DFT-r2SCAN run on lanthanum magnesium hafnium oxide La2MgHfO6 (space group P2_1/c), at a temperature of 600 K finished: lattice thermal conductivity within one 100 nm grain (a) = 1.9 W/(m K), lattice thermal conductivity within one 100 nm grain (b) = 1.7 W/(m K), lattice thermal conductivity within one 100 nm grain (c) = 1.9 W/(m K)
DFT-r2SCAN run on PtGeSe (space group Pca2_1) (remark: signs depend on the cell's orientation) finished: piezoelectric stress coefficient (e15) = -0.22 C/m², piezoelectric stress coefficient (e24) = 0.01 C/m², piezoelectric stress coefficient (e31) = -0.25 C/m², piezoelectric stress coefficient (e32) = 0.34 C/m², piezoelectric stress coefficient (e33) = 0.04 C/m²